hafnium platinum silicide HfPtSi in F-43m, +2% [001] uniaxial strain by PBE0 -> computed smallest valence-to-conduction band gap at the same k-point 3.615 eV
ordered BeCd<sub>0.5</sub>Hg<sub>0.5</sub>Te<sub>2</sub> in I-4 by hybrid DFT (HSE06) -> computed smallest valence-to-conduction band gap at the same k-point 1.994 eV
sodium phosphanide (NaPH<sub>2</sub>) in Imm2 by evGW0@r2SCAN -> computed smallest valence-to-conduction band gap at the same k-point 4.241 eV
sodium strontium gallium fluoride NaSrGaF<sub>6</sub> in P312 by hybrid DFT (HSE06) -> computed smallest valence-to-conduction band gap at the same k-point 8.610 eV
Cs<sub>2</sub>PbCl<sub>5</sub>Br in I4mm by PBE0 -> computed smallest valence-to-conduction band gap at the same k-point 2.838 eV
FrAuS in Cmcm by PBE0 -> computed smallest valence-to-conduction band gap at the same k-point 2.906 eV
CdInGaSe2Te2 in C2, at 4 GPa by AM05 -> computed smallest valence-to-conduction band gap at the same k-point 1.062 eV
gallium aluminum phosphide GaAl<sub>6</sub>P<sub>7</sub> in R3m by M06-2X -> computed smallest valence-to-conduction band gap at the same k-point 5.389 eV
Al<sub>2</sub>BAs<sub>3</sub> in P3m1, -1% [0001] uniaxial strain by N12 -> computed smallest valence-to-conduction band gap at the same k-point 0.479 eV
ordered Mg<sub>0.5</sub>Zn<sub>0.5</sub>Sc<sub>2</sub>O<sub>4</sub> in R3m, lattice parameters set to MgZnGa<sub>4</sub>O<sub>8</sub> values by DD-r2SCANH -> computed smallest valence-to-conduction band gap at the same k-point 6.838 eV
AgCOBr in Pmn21 by rVV10 -> computed smallest valence-to-conduction band gap at the same k-point 2.747 eV
mercury aluminum lead bromide HgAl<sub>2</sub>PbBr<sub>4</sub> in C2/m, lattice parameters set to HgTl<sub>2</sub>PbBr<sub>4</sub> values by HISS+SOC (remark: doubtful) -> computed smallest valence-to-conduction band gap at the same k-point 0.541 eV
Sc2HfO5 in Cmcm by hybrid DFT (HSE06) -> computed smallest valence-to-conduction band gap at the same k-point 6.677 eV
CsKLuInCl6 in R3 by TASK -> computed smallest valence-to-conduction band gap at the same k-point 5.110 eV
ordered InSbS<sub>1.5</sub>Se<sub>1.5</sub> in R3m by rVV10 -> computed smallest valence-to-conduction band gap at the same k-point 0.922 eV
CH<sub>3</sub>Cl in Cmc2<sub>1</sub>, P = 6 GPa by revM11 -> computed smallest valence-to-conduction band gap at the same k-point 13.53 eV
half-Heusler TiRhBi by hybrid DFT (HSE06) -> computed smallest valence-to-conduction band gap at the same k-point 2.130 eV, hole effective mass (harmonic mean over directions) 0.538 m₀
Mg3BN3 in P4/mmm, started as P4/mmm by AM05 -> computed smallest valence-to-conduction band gap at the same k-point 0.448 eV
ordered Ga<sub>0.2</sub>Al<sub>0.8</sub>P in I-4, under biaxial strain of +0.5% in the (110) plane by hybrid DFT (HSE06) -> computed smallest valence-to-conduction band gap at the same k-point 2.730 eV
ordered In<sub>0.5</sub>Al<sub>0.5</sub>P<sub>0.25</sub>As<sub>0.75</sub> in P3m1, under biaxial strain of -1.2% in the (10-10) plane by DFT (PBEsol) -> computed smallest valence-to-conduction band gap at the same k-point 0.799 eV
rubidium beryllium arsenide RbBeAs in P-6m2 by revPBE0 -> computed smallest valence-to-conduction band gap at the same k-point 2.357 eV
silver strontium lanthanum selenide AgSr<sub>2</sub>LaSe<sub>4</sub> in P2/m by hybrid DFT (HSE06) -> computed smallest valence-to-conduction band gap at the same k-point 2.237 eV, hole effective mass (harmonic mean over directions) 0.558 m₀, isotropic shear modulus μ (Hill approximation) 22.51 GPa, polycrystalline Young's modulus (Hill) 58.49 GPa, ν (Hill average) 0.299, speed of sound (longitudinal, polycrystalline) 3.846 km s⁻¹
ordered MgS<sub>0.5</sub>Te<sub>0.5</sub> in I-42d, P = 1 GPa by evGW0@r2SCAN -> computed smallest valence-to-conduction band gap at the same k-point 4.247 eV
rubidium sodium mercury arsenide Rb<sub>2</sub>Na<sub>2</sub>HgAs<sub>2</sub> in R-3m by DD-r2SCANH -> computed smallest valence-to-conduction band gap at the same k-point 1.791 eV